amorphous InGaZnO4 of low density (4.75 g/cm³), O atom (bonded to 1 In, 1 Ga and 1 Zn; to 1 In and 2 Ga without the defect; 3.78 Å from the defect) at interstitial H (charge -1; as a hydroxyl; nearest metals Zn at 2.3 Å, Ga at 2.3 Å, In at 2.6 Å, In at 2.8 Å and In at 2.8 Å) / r2SCAN meta-GGA (remark: not checked against measurements; a learned potential made the glass; it may ionize in a larger cell; metals trap two of the electrons, and in HSE06 such forms are almost never as stable as charge +1; includes a lasting rearrangement of the glass; without the cell's charged background, about 0.2 eV higher per unit of positive charge; with the core hole its sign may differ) / O 1s binding energy shift in the initial-state approximation, relative to the O mean in the pristine film -0.11 eV / initial-state O 1s core-level binding energy shift relative to the same atom in the defect-free structure -0.32 eV